First-principles data

Crystal; Symmetry; System; Theory; Remark; Result
TlSe-type thallium indium ditelluride; -; point defect Va_{Te}^×, Te-rich chemical potentials; r²SCAN+rVV10; -; defect formation enthalpy ΔH_f 2.09 eV
spinel magnesium orthosilicate; -; -; HSE06 with spin-orbit coupling where it matters, at 300 K; -; conduction-band DOS effective mass from HSE06 0.40 m_e
orthorhombic CdCu2SiS4; Pmn2_1; -; HSE06; -; "hole Fermi surface complexity factor (HSE06) 1.2; m_h* in the lightest direction (HSE06) 0.53 m_e; HSE06 hole effective mass along the heaviest direction 2.21 m_e; smallest HSE06-calculated vertical energy distance from the hole band to the next band near the VB edge 0.09 eV; assured hole Fermi surface complexity factor (HSE06) 1.2; assured hole density-of-states effective mass (HSE06) 1.18 m_e"
tetragonal Ni4Nb4TaP4; I4/m; -; r²SCAN; +4.06 eV and +3.53 eV on other faces; difference in adsorption energies (C minus O) at the r²SCAN level 4.02 eV
monoclinic Ti4HfN4; C2/m; (31-2) surface; r²SCAN; -; γ_surf 1.62 J/m²
tetragonal Pd15MgLa16Sb32; I-42m; -; r²SCAN+rVV10; -; cell volume per atom 25.7 Å³/atom
monoclinic Mn2CuO5; C2/c; -; r²SCAN+U+rVV10; -; cell volume per atom 9.7 Å³/atom
orthorhombic K4P3; Cmcm; -; r²SCAN; -; "mass per unit volume 1.97 g/cm³; E_hull (compound itself excluded from the hull) -1 meV atom⁻¹; cohesive energy 2.46 eV atom⁻¹"
triclinic Zn8Hg16OSe24; P1; ISPIN = 1; r²SCAN+rVV10; -; "mass per unit volume 7.32 g/cm³; cohesive energy 2.31 eV atom⁻¹"
tetragonal Ir3Pu5; I4/mcm; -; r²SCAN; -; E_f -0.64 eV atom⁻¹
triclinic SnTa8Ti7C16; P-1; (01-3) surface; r²SCAN; -; γ_surf 1.59 J/m²
KAg2Te2; I4/mmm; -; r²SCAN+rVV10; -; "mass per unit volume 5.90 g/cm³; E_hull (compound itself excluded from the hull) 31 meV atom⁻¹; cohesive energy 2.92 eV atom⁻¹; Fermi-level density of states 0.40 per eV per atom"
orthorhombic LiRb2PO4; Cmc2_1; -; G0W0 from r²SCAN, before the exciton; -; theoretical G0W0 band gap without excitonic effects 8.18 eV
MgZn2Se2S; Cmc21; (100) surface; r²SCAN+rVV10; -; γ_surf 0.50 J/m²
PtIn6Ge2O9; Fm-3m; -; HSE06; -; theoretical E_gap 2.55 eV
KPO3; Pnma; -; HSE06; -; net magnetization 0.00 μ_B/atom
rhombohedral FeCuO3; R-3; (01-15) surface; r²SCAN+U; -; γ_surf 1.35 J/m²
LaZnAl; C2/m; -; r²SCAN; -; net magnetization 0.00 μ_B/atom
chalcopyrite BeSiAs2; -; -; r²SCAN; -; "largest principal effective mass of holes 0.36 m_e; energy separation between the highest and second-highest valence bands at the VBM k-point 0.02 eV; minimum splitting between the top two valence bands near the VBM 0.00 eV; abs(E_v↑ − E_v↓) 0.00 eV"
monoclinic GeSbSe; C2/m; -; r²SCAN+D4; -; incompressibility 23 GPa
rhombohedral CdHg4TeSe4; R3m; -; r²SCAN+rVV10; -; "mass per unit volume 7.52 g/cm³; E_hull (compound itself excluded from the hull) 26 meV atom⁻¹; cohesive energy 2.06 eV atom⁻¹; Fermi-level density of states 0.03 per eV per atom"
La2O2(O2); C2/m; -; r²SCAN; -; "position of the hole polaron level relative to the valence band edge 2.10 eV; hole self-trapping energy 0.96 eV"
hexagonal AlTi4SiN2; P-6m2; -; r²SCAN; -; "modulus of rigidity 127 GPa; Young's modulus 307 GPa"
hexagonal titanium(II) sulfide; P6_3/mmc; ISPIN = 1; r²SCAN; -; theoretical E_gap 0.00 eV
monoclinic Zn8Y2Ba2O13; Cm; -; HSE06; -; theoretical E_gap 3.21 eV
monoclinic Ta8SrCs15I48; C2; -; HSE06; -; theoretical E_gap 0.00 eV
orthorhombic CdSr2As2; Cmc2_1; -; the study of doping limits (r²SCAN, against HSE06's band edges); -; "upper limit of the Fermi level under n-type doping, measured down from the CBM -0.32 eV; p-type pinning energy relative to the VBM -0.09 eV"
rhombohedral Zr2HfYN4; R3m; -; r²SCAN; -; "mass per unit volume 8.43 g/cm³; E_hull (compound itself excluded from the hull) 25 meV atom⁻¹; cohesive energy 7.09 eV atom⁻¹; Fermi-level density of states 0.28 per eV per atom"
Y3NiTe; C2/m; -; r²SCAN; the magnetic order is undecided; net magnetization 0.15 μ_B/atom
orthorhombic PtLa4O8; Cmmm; (110) surface; r²SCAN+U+rVV10; perhaps lowered by a distortion; γ_surf 0.94 J/m²
orthorhombic ZnCdSb2; P2_12_12_1; -; r²SCAN; -; incompressibility 48 GPa
cubic Al4As3N; P-43m; -; r²SCAN; -; cell volume per atom 18.9 Å³/atom